HSE06 gives a (11-20)-oriented C1 Ge3 Si6 surface (R3m) (film 7.5 angstroms in thickness) (remark: doubtful: it includes the strain energy of another functional's geometry) a surface energy of 1.02 J/m2. Stillinger-Weber (force field) gives Hg2ZnSeTe2 (Cm) a shear modulus (Hill average) of 18.07 GPa, a Young's modulus (Hill average) of 48.39 GPa, a Poisson's ratio (Hill average) of 0.339, a longitudinal speed of sound in a polycrystal of 3.162 km/s, a transverse speed of sound in a polycrystal of 1.561 km/s and an elastic Debye temperature of 168.2 K. r2SCAN gives a (101)-oriented Fe1 Ir4 Ru4 surface (I4/mmm) (film 10.2 angstroms in thickness) (remark: doubtful) a surface energy of 3.21 J/m2. PBEsol predicts that O1 S2 W1 (Cmme) has a highest zone-centre vibration of the computed cell of 862.2 cm⁻¹. LDA predicts that zinc substituting for copper in Al2 Cu1 Pt3 (P4/mmm) (1 out of 4) has a density of states within about 0.4 eV of the Fermi level of 0.311 states/eV per atom. r2SCAN gives a neutral vacancy on the boron sublattice (site 1 of 2) in huntite-type TmAl3B4O12 (40-atom simulation cell) (remark: doubtful: the cell isn't fully relaxed) a net spin moment of the cell of 7 μB and a largest spin moment on one atom of 1.966 μB. PBEsol gives antimony substituting for tin in Pb1 S2 Sn1 (P-1) (1 out of 8) (remark: doubtful) a substitution energy of 0.85 eV. PBEsol gives Cr1 Fr2 Se2 (Ibam) a lattice constant a of 7.452 Å, a lattice constant b of 14.57 Å and a lattice constant c of 6.698 Å. PBEsol gives Si1 V7 (I4/mmm) a volume of 12.8 Å³/atom. HSEsol+SOC predicts that ordered Ir2Si0.5Ge0.5 (Pmn21) has a calculated band gap of 0.00 eV. AM05 predicts that a neutral vacancy on the cesium sublattice in Cs1 Pd1 Te1 (C2/m) (relative to the pure elements, supercell of 36 atoms) (remark: doubtful: it includes the strain energy of another functional's geometry) has a formation energy of 1.91 eV. optB88-vdW gives the (110) surface of Na5H4F (C2/m) (9.5 Å film) an ionization potential of 4.13 eV. TM gives a (100)-oriented film of iridium monoboride (approx. thickness 8 Å, Rh instead of the outermost Ir) a work function of 5.02 eV. v2-sregTM gives Fe5 Si1 (P2/m) a magnetic moment of 1.38 μB/atom. PBEsol predicts that a (10-10)-oriented Br1 Eu2 P1 surface (R-3m) (film 4.9 angstroms in thickness) has a surface energy of 0.81 J/m2. optB86b-vdW gives dinickel germanide (P-62m) a density of states within about 0.4 eV of the Fermi level of 0.458 states/eV per atom. HSE06 predicts that a neutral C vacancy (site 3 of 4) in Hf2Zr5C7 (R-3m) (42-atom cell) has a density of states within about 0.4 eV of the Fermi level of 0.108 states/eV per atom. HSE06 gives Si substituting for Al (site 1 of 2) in Ga4Al3Sb7 (P1) (1 in 6) (remark: doubtful) a substitution energy of 1.75 eV. r2SCAN gives a neutral H interstitial in MnWO4 (Cmcm) (36-atom cell, from the pure elements) (remark: not the ground state) a formation energy of 1.39 eV. r²SCAN+D3(BJ)-ATM gives a (100)-oriented Hf2 N1 Ti1 surface (Immm) (film 11.3 angstroms in thickness) a calculated band gap of 0.00 eV. BEEF-vdW gives ordered EuMg2Si0.5Ge1.5 (Amm2) a calculated band gap of 0.00 eV. vdW-DF2 gives copper substituting for gold in Al1 Au2 Zr3 (Fd-3m) (1 out of 8) (remark: doubtful: it includes the strain energy of another functional's geometry) a substitution energy of 0.39 eV. r²SCAN+SOC predicts that a nanosheet of ordered Zr0.5Ti0.5SeTe (P2/m) (1 monolayer) has a calculated band gap of 0.00 eV. HSE06 predicts that a neutral vacancy on the arsenic sublattice in Al2 As2 In1 N1 (I-4m2) (30-atom simulation cell) has a calculated widest gap near the Fermi level of 0.538 eV, a calculated gap between filled and empty levels of 0.538 eV, a net spin moment of the cell of 1 μB and a largest spin moment on one atom of 0.048 μB.